Calculated properties

compound & space group & method & result \\
\hline
TbHg3 & P63/mmc & DFT (r2SCAN) & interband contribution to ε$_{2}$ at 3 eV 11; interband contribution to ε$_{2}$ at 5 eV 5.2 \\
tetragonal intermetallic YRhPt$_{2}$ & P4/mmm, no. 123 & DFT (r2SCAN) & interband contribution to ε$_{2}$ at 3 eV 15; interband contribution to ε$_{2}$ at 5 eV 12 \\
tetragonal intermetallic AgAu$_{4}$Zn$_{3}$ & P4/mmm, no. 123 & DFT (r2SCAN) & interband contribution to ε$_{2}$ at 0.5 eV 80; interband contribution to ε$_{2}$ at 0.75 eV 29; interband contribution to ε$_{2}$ at 1 eV 13; interband contribution to ε$_{2}$ at 1.25 eV 8.6; interband contribution to ε$_{2}$ at 1.5 eV 5.2; interband contribution to ε$_{2}$ at 2 eV 7.1 \\
hexagonal intermetallic Sc$_{2}$Ga$_{3}$Al & P6$_{3}$/mmc, no. 194 & DFT (r2SCAN) & interband contribution to ε$_{2}$ at 0.5 eV 47; interband contribution to ε$_{2}$ at 0.75 eV 35; interband contribution to ε$_{2}$ at 1 eV 32; interband contribution to ε$_{2}$ at 1.25 eV 25; interband contribution to ε$_{2}$ at 1.5 eV 23; interband contribution to ε$_{2}$ at 2 eV 27 \\
tetragonal intermetallic Ti$_{2}$VCu & P4/mmm, no. 123 & DFT (r2SCAN) & interband contribution to ε$_{2}$ at 0.5 eV 77; interband contribution to ε$_{2}$ at 0.75 eV 48; interband contribution to ε$_{2}$ at 1 eV 28; interband contribution to ε$_{2}$ at 1.25 eV 21; interband contribution to ε$_{2}$ at 1.5 eV 22; interband contribution to ε$_{2}$ at 2 eV 20 \\
ZrGa2-type TiAl$_{2}$ & - & DFT (r2SCAN) & interband contribution to ε$_{2}$ at 3 eV 14; interband contribution to ε$_{2}$ at 5 eV 16 \\
tetragonal intermetallic RuRh$_{3}$In$_{4}$ & P4/mmm, no. 123 & DFT (r2SCAN) & interband contribution to ε$_{2}$ at 0.5 eV 36; interband contribution to ε$_{2}$ at 0.75 eV 28; interband contribution to ε$_{2}$ at 1 eV 26; interband contribution to ε$_{2}$ at 1.25 eV 24; interband contribution to ε$_{2}$ at 1.5 eV 19; interband contribution to ε$_{2}$ at 2 eV 16 \\
cubic intermetallic Y$_{6}$Mg$_{23}$Sn & Fm$\bar{3}$m, no. 225 & DFT (r2SCAN) & interband contribution to ε$_{2}$ at 3 eV 8.8; interband contribution to ε$_{2}$ at 5 eV 3.0 \\